Calculated properties

With MS1, we obtain for Al2AsPRb2 (P2/c, monoclinic) (2 + 2 superlattice) a harmonic mean of the directional hole effective masses of 0.523 m0. Calculations on Ge2HfO6Zr (Pm, monoclinic) (1 + 1 superlattice) with r2SCAN meta-GGA (remark: doubtful) yield a harmonic mean of the directional hole effective masses of 1.960 m0. Calculations on S2SeTeZn4 (I-4, tetragonal) (1 + 1 superlattice) with optB86b-vdW yield a harmonic mean of the directional hole effective masses of 0.300 m0. With DFT-LDA, we obtain for HMgPSr (P-6m2, hexagonal) (remark: doubtful: the cell's symmetry or starting geometry may have kept it from a lower structure) a harmonic mean of the directional hole effective masses of 0.345 m0. With PBEsol+D3, we obtain for BaCuLiO2 (Imma, orthorhombic) (1 + 1 superlattice) a harmonic mean of the directional hole effective masses of 0.895 m0. With TM, we obtain for GeO4Ti (I4_1/amd, tetragonal) (remark: doubtful) a harmonic mean of the directional hole effective masses of 1.387 m0. Calculations on BiIn2O6Y (P-6m2, hexagonal) (2 + 2 superlattice) with GGA-PBEsol yield a harmonic mean of the directional hole effective masses of 1.824 m0. With HSE06 hybrid DFT, we obtain for Rb2TeSeS4 (P1) (remark: doubtful) a harmonic mean of the directional hole effective masses of 1.659 m0.